Calculated properties

- gas-phase reaction RhHBr2 → RhBr + HBr: transition-state theory on r²SCAN-D4//PBE0-D3(BJ) (remark: not checked against measurements; the saddle lies below the separated products; the functionals disagree widely; a ground state's spin is unsure; spin-orbit coupling is treated only roughly; the program warned about an electronic state; the products need a change of spin) log10 of the HPL rate constant k∞ in s⁻¹ at 200 °C -1.4, log10 of the HPL rate constant k∞ in s⁻¹ at 300 °C 1.2, log10 of the HPL rate constant k∞ in s⁻¹ at 400 °C 3.1
- the gas-phase reaction Se(NEt2)2 → SeH(NEt2) + EtN=CHMe: transition-state theory on ωB97M(2)//PBE0-D3(BJ) (remark: not checked against measurements) log10 of the HPL rate constant k∞ in s⁻¹ at 200 °C -9.6, log10 of the HPL rate constant k∞ in s⁻¹ at 300 °C -5.6, log10 of the HPL rate constant k∞ in s⁻¹ at 400 °C -2.7
- gas-phase reaction TeH(tBu) → Te + isobutane: transition-state theory on ωB97M(2)//PBE0-D3(BJ) (remark: not checked against measurements; the products need a change of spin) log10 of the HPL rate constant k∞ in s⁻¹ at 200 °C -4.8, log10 of the HPL rate constant k∞ in s⁻¹ at 300 °C -1.6, log10 of the HPL rate constant k∞ in s⁻¹ at 400 °C 0.6
- the gas-phase reaction BH2(OEt) → BH + EtOH: transition-state theory on PBE0-D3(BJ) (remark: not checked against measurements; the saddle lies below the separated products) log10 of the HPL rate constant k∞ in s⁻¹ at 200 °C -39.6, log10 of the HPL rate constant k∞ in s⁻¹ at 300 °C -29.6, log10 of the HPL rate constant k∞ in s⁻¹ at 400 °C -22.6
- gas-phase reaction GaH2I → GaH + HI: transition-state theory on CCSD(T)//PBE0-D3(BJ) (remark: not checked against measurements) log10 of the HPL rate constant k∞ in s⁻¹ at 200 °C -7.8, log10 of the HPL rate constant k∞ in s⁻¹ at 300 °C -4.0, log10 of the HPL rate constant k∞ in s⁻¹ at 400 °C -1.3
- gas-phase reaction BH2(iBu) → BH + isobutane: transition-state theory on ωB97M(2)//PBE0-D3(BJ) (remark: not checked against measurements) log10 of the HPL rate constant k∞ in s⁻¹ at 200 °C -30.7, log10 of the HPL rate constant k∞ in s⁻¹ at 300 °C -23.0, log10 of the HPL rate constant k∞ in s⁻¹ at 400 °C -17.6
- the gas-phase reaction AsH2(hmds) → AsH + SiMe3(NHSiMe3), hmds: bis(trimethylsilyl)amido: transition-state theory on CCSD(T)//PBE0-D3(BJ) (remark: not checked against measurements; the products need a change of spin) log10 of the HPL rate constant k∞ in s⁻¹ at 200 °C -6.7, log10 of the HPL rate constant k∞ in s⁻¹ at 300 °C -3.2, log10 of the HPL rate constant k∞ in s⁻¹ at 400 °C -0.8
- gas-phase reaction AlH2(NMe2) → AlH + HNMe2: transition-state theory on ωB97M(2)//PBE0-D3(BJ) (remark: not checked against measurements; the program warned about an electronic state) log10 of the HPL rate constant k∞ in s⁻¹ at 200 °C -18.2, log10 of the HPL rate constant k∞ in s⁻¹ at 300 °C -12.6, log10 of the HPL rate constant k∞ in s⁻¹ at 400 °C -8.7
- the gas-phase reaction AsH2(SMe) → AsH + MeSH: transition-state theory on ωB97M-V//PBE0-D3(BJ) (remark: not checked against measurements; the products need a change of spin) log10 of the HPL rate constant k∞ in s⁻¹ at 200 °C -6.4, log10 of the HPL rate constant k∞ in s⁻¹ at 300 °C -2.9, log10 of the HPL rate constant k∞ in s⁻¹ at 400 °C -0.4
- the gas-phase reaction TiCp2(OtBu)2 → TiCp2(OH)(OtBu) + Me2C=CH2: transition-state theory on PBE0-D3(BJ) (remark: not checked against measurements) log10 of the HPL rate constant k∞ in s⁻¹ at 200 °C -11.8, log10 of the HPL rate constant k∞ in s⁻¹ at 300 °C -7.3, log10 of the HPL rate constant k∞ in s⁻¹ at 400 °C -4.1
- gas-phase reaction GeH3Et → GeH2 + C2H6: transition-state theory on PBE0-D3(BJ) (remark: not checked against measurements) log10 of the HPL rate constant k∞ in s⁻¹ at 200 °C -12.6, log10 of the HPL rate constant k∞ in s⁻¹ at 300 °C -7.9, log10 of the HPL rate constant k∞ in s⁻¹ at 400 °C -4.7
- the gas-phase reaction BCl2(NiPr2) → BHCl2 + iPrN=CMe2: transition-state theory on PBE0-D3(BJ) (remark: not checked against measurements; the saddle lies below the separated products) log10 of the HPL rate constant k∞ in s⁻¹ at 200 °C -8.8, log10 of the HPL rate constant k∞ in s⁻¹ at 300 °C -4.9, log10 of the HPL rate constant k∞ in s⁻¹ at 400 °C -2.1